Simulation summary

formula; space group; case; theory; remark; result
Ba2Pt2Ga; No. 15; -; r2SCAN; -; "electron occupation of the 5p subshell per barium atom 6.0; Ba 5p-band center vs. E_F (occupied states) -13.84 eV; electron occupation of the 5d subshell per platinum atom 9.2; Pt 5d-band center vs. E_F (occupied states) -3.08 eV; electron occupation of the 4s subshell per gallium atom 1.5; Ga 4s-band center vs. E_F (occupied states) -6.19 eV"
ScMg5Pt6; No. 65; -; r2SCAN; -; "interband ε_2 at 0.5 eV 42; interband ε_2 at 0.75 eV 51; interband ε_2 at 1 eV 35; interband ε_2 at 1.25 eV 28; interband ε_2 at 1.5 eV 25; interband ε_2 at 2 eV 17"
KHSi2O5; Pnma; -; r2SCAN; -; "band gap pressure coefficient 107 meV/GPa; calculated bandgap volume deformation potential α_V -4.00 eV; calculated direct band gap deformation potential ∂E_g,dir/∂ln V -4.44 eV; bulk modulus 37.5 GPa"
PtZn8Ga2; No. 12; -; r2SCAN; -; "L* 89; a* coordinate in CIELAB color space 0.00; b* value -1; CIELAB chroma C* 1"
Ba2Ca2BiAsO; I4mm; -; r2SCAN+rVV10; -; "ratio of bulk modulus to shear modulus 1.52; longitudinal wave velocity 3.99 km s⁻¹; transverse sound velocity 2.36 km s⁻¹; mean sound velocity v_m 2.61 km s⁻¹; Debye temp. 254 K; κ_ph,min 0.52 W/m-K"
Fr2NiI5; No. 107; -; r2SCAN+U+rVV10 shifted to the HSE06 gap; -; "static refractive index n(0) 3.11; optical dielectric constant 9.65; RI at 589 nm 2.21; long-wavelength Δn 0.976; optical birefringence at 589 nm 0.479; photon energy at which the direct absorption coefficient reaches 1 μm⁻¹ 0.55 eV"
AgScHfS4; No. 74; -; r2SCAN shifted to the HSE06 gap; -; "static refractive index n(0) 2.71; optical dielectric constant 7.33; RI at 589 nm 3.00; long-wavelength Δn 0.027; optical birefringence at 589 nm 0.030; photon energy at which the direct absorption coefficient reaches 1 μm⁻¹ 1.73 eV"
Pd3PtIn4; No. 146; -; r2SCAN; -; "unscreened free-carrier plasma energy ħω_p 4.83 eV; lowest of the three principal unscreened plasma energies 4.72 eV; lowest plasmon energy ħω_pl 11.69 eV; negative of the ratio of the real to the imaginary part of the permittivity at 633 nm 0.28; α_s (opaque sample) 38 %; T_lum (film thickness 10 nm) 22 %"
RbCu4P2; No. 166; -; r2SCAN; -; cell volume per atom 17.2 Å^3/atom
Ce2AsTe3; No. 115; -; HSE06; -; calculated energy gap 0.00 eV
Tl4Sc3PaTe8; No. 166; -; r2SCAN+rVV10; -; "Tl 6s projected DOS at the Fermi level (states/eV per Tl atom) 0.003; Tl 6p projected DOS at the Fermi level (states/eV per Tl atom) 0.026; Sc 3d projected DOS at the Fermi level (states/eV per Sc atom) 0.55; Pa 6d projected DOS at the Fermi level (states/eV per Pa atom) 0.46; Pa 5f projected DOS at the Fermi level (states/eV per Pa atom) 0.91; Te 5s projected DOS at the Fermi level (states/eV per Te atom) 0.002"
Sc6MnP2; No. 189; -; r2SCAN; -; DOS at E_F 0.45 per eV per atom
Ca2InSi; No. 38; -; r2SCAN; -; "L* 73; a* coordinate in CIELAB color space 5; b* value 2; CIELAB chroma C* 6"
Tl3CrNp3Se8; No. 166; -; r2SCAN+rVV10; -; calculated energy gap 0.00 eV
CaYNi4; No. 216; -; r2SCAN; metallic, and in good metals electrons carry most of the heat; "ratio of bulk modulus to shear modulus 2.62; longitudinal wave velocity 5.09 km s⁻¹; transverse sound velocity 2.56 km s⁻¹; mean sound velocity v_m 2.87 km s⁻¹; Debye temp. 346 K; κ_ph,min 0.93 W/m-K"
La2Pd3Al5; No. 72; -; r2SCAN; -; "principal component of the electric field gradient at the lanthanum site -1.79 ×10²¹ V/m²; asymmetry parameter of the electric field gradient at La 0.28; abs(C_Q) for La 8.90 MHz; highest La NQR frequency 1.89 MHz"
Rh6ZnAs4; No. 187; -; r2SCAN; -; "plasma frequency 2.70 eV; rms Fermi velocity ⟨v_F²⟩^(1/2) 3.18 ×10⁵ m/s; ρ_0λ product 23.9 ×10⁻¹⁶ Ω m²; minimum plasma frequency 2.39 eV; maximum Drude plasma frequency 3.24 eV; ρ_0λ along the best axis 17.0 ×10⁻¹⁶ Ω m²"
NaSn2IBr4; No. 12; -; r2SCAN+rVV10 shifted to the HSE06 gap; -; "photon energy at which the direct absorption coefficient reaches 1 μm⁻¹ 3.08 eV; calculated onset–gap separation (E_onset − E_gap) 0.16 eV; photon energy at which the direct absorption coefficient reaches 10 μm⁻¹ 3.33 eV; α_dir(589 nm) 0.00 per μm; maximum theoretical PV efficiency for a 0.5-micrometer-thick absorber (direct absorption only) 4.1 %"
KGaCr2O8; C2/m; -; r2SCAN; -; "band gap pressure coefficient 10.9 meV/GPa; calculated bandgap volume deformation potential α_V -0.29 eV; calculated direct band gap deformation potential ∂E_g,dir/∂ln V -0.17 eV; bulk modulus 26.8 GPa"
NiAgIn; No. 63; -; r2SCAN; -; "Re(ε) at 633 nm -1.6; imaginary permittivity ε″ at 633 nm 12"
Sr2ZnBiAs; No. 11; -; r2SCAN shifted to the HSE06 gap with spin–orbit coupling; -; "refractive index along the b axis at 589 nm 3.26; 589 nm refractive index for polarization 31° off the c-axis 3.40; refractive index at 589 nm in a direction 15° from the a axis 4.05"
Ni6PtCu2; No. 12; -; r2SCAN; -; cell volume per atom 11.3 Å^3/atom
Rb2SrNp2O7; No. 139; -; r2SCAN+U; -; "distance between the nearest neptunium and oxygen atoms 1.97 angstrom; distance between the nearest rubidium and oxygen atoms 2.85 angstrom; distance between the nearest strontium and oxygen atoms 2.86 angstrom"
CoNi2B; No. 63; -; r2SCAN; -; "electron occupation of the 3d subshell per cobalt atom 7.7; Co 3d-band center vs. E_F (occupied states) -2.76 eV; electron occupation of the 3d subshell per nickel atom 8.8; Ni 3d-band center vs. E_F (occupied states) -2.40 eV; electron occupation of the 2p subshell per boron atom 2.8; B 2p-band center vs. E_F (occupied states) -5.00 eV"
La2YIn3; No. 123; -; r2SCAN; -; "interband ε_2 at 0.5 eV 29; interband ε_2 at 0.75 eV 42; interband ε_2 at 1 eV 41; interband ε_2 at 1.25 eV 43; interband ε_2 at 1.5 eV 34; interband ε_2 at 2 eV 21"
ScAgAl; No. 189; -; r2SCAN; -; "plasma frequency 2.93 eV; rms Fermi velocity ⟨v_F²⟩^(1/2) 4.48 ×10⁵ m/s; ρ_0λ product 27.3 ×10⁻¹⁶ Ω m²; minimum plasma frequency 1.24 eV; maximum Drude plasma frequency 4.76 eV; ρ_0λ along the best axis 10.9 ×10⁻¹⁶ Ω m²"
C7H6BFO2; No. 2; -; r2SCAN+rVV10; -; electron effective mass m* 3.20 m0
Pr2Mo2C3; No. 14; -; r2SCAN; -; "R at λ = 450 nm 43 %; R at λ = 550 nm 45 %; R at λ = 633 nm 47 %; R at λ = 650 nm 48 %"
Ti2Rh5Au; No. 55; -; r2SCAN; -; "electron occupation of the 3d subshell per titanium atom 2.8; Ti 3d-band center vs. E_F (occupied states) -2.43 eV; electron occupation of the 4d subshell per rhodium atom 8.2; Rh 4d-band center vs. E_F (occupied states) -2.80 eV; electron occupation of the 5d subshell per gold atom 9.5; Au 5d-band center vs. E_F (occupied states) -5.37 eV"
Fe2RhGa; F-43m; -; r2SCAN; -; "on-site magnetic moment m_Rh 0.42 μB; on-site magnetic moment m_Ga -0.08 μB"
Ru2Zn3; No. 213; Ru-99 Mossbauer data; r2SCAN; -; "Ru isomer shift relative to Ru metal -0.13 mm/s; nuclear quadrupole coupling constant of ruthenium -0.52 mm/s; principal component of the electric field gradient at the ruthenium site -6.75 ×10²¹ V/m²; asymmetry parameter of the electric field gradient at Ru 0.00"
LaPd2Cu3; No. 65; -; r2SCAN; -; "principal component of the electric field gradient at the lanthanum site 9.12 ×10²¹ V/m²; asymmetry parameter of the electric field gradient at La 0.34; abs(C_Q) for La 45.4 MHz; highest La NQR frequency 9.62 MHz; principal component of the electric field gradient at the palladium site -11.8 ×10²¹ V/m²; asymmetry parameter of the electric field gradient at Pd 0.70"